DFT results

Crystal, Symmetry, System, Method, Remark, Result
MoPb3O8, Immm, -, r2SCAN, -, mean separation ⟨d⟩ between molybdenum and its 6 closest neighbors 1.954 Å
In4As3Sb, Pmm2, "neutral Li interstitial, 32-atom cell", r2SCAN, -, displacement d_max of the most displaced host atom 0.083 Å
Pb2Bi2S5, P-3m1, "sheet, 2 layers", rev-vdW-DF2, -, electron affinity χ 5.5 eV
monoclinic Zn6SeTe5, Pm, "V_Te^{0} defect (site 4 of 5), periodic cell with 24 atoms", HSEsol, -, calculated largest gap near E_F 1.157 eV; calculated HOMO-LUMO gap 1.157 eV
tetragonal Ta4NbW, P4/mmm, -, LDA, -, calculated band-gap energy 0.0 eV
rock-salt MgSe, Fm-3m, "Ta substituting for Mg, 1 in 27", PET-OMat-S (machine-learned potential), -, substitution energy 3.4 eV
tetragonal CsK3Ag4F12, P422, -, SevenNet-l3i5 (machine-learned potential), -, E_form -1.9 eV atom⁻¹
orthorhombic MgPt3O6, Cmmm, "Sc_Mg defect, sublattice concentration 1/4", PBEsol, "doubtful: the moment doesn't fit the electron count, so bands are partly filled on this k-mesh", net spin magnetisation per cell 0.791 Bohr magnetons; largest single-site spin moment (m_max) 0.049 Bohr magnetons
orthorhombic Mn6Rh5Pd, Cmmm, "(010) surface, 6.4-Å-thick slab", MACE-MPA-0 (machine-learned potential), -, γ_surf 1.8 J/m2
ZrGa2-type TiAl2, -, "Ag_Al defect (site 1 of 3), sublattice concentration 1/24", r2SCAN, -, substitution energy 0.7 eV
orthorhombic Sc2InN, Cmcm, "(001) surface, 9.0-Å-thick slab", AM05, -, electron work function 3.1 eV
Fe3Si, Fm-3m, "Au substituting for Si, 1 in 8", r2SCAN, -, substitution energy 2.1 eV